clean (111) surface of copper, surface Cu atom (bonded to 9 Cu, and to Si of the adsorbate; level with the adsorbate-free surface's top heavy atom) beside reacted SiMeCl3 (split into CH3Cl2Si (on Cu) and Cl (on Cu)), adsorption density 1.14 nm⁻²; r2SCAN on r2SCAN+rVV10 geometries (remark: other products may be lower); Bader charge of Cu (ground state) -0.22 e; Bader charge of Cu (with the core hole, counting its charge) 0.32 e